DFT results

Calculations on In₂Mg₃Te₆ (C2, no. 5) with HSE yield a calculated lowest direct bandgap of 1.88 eV.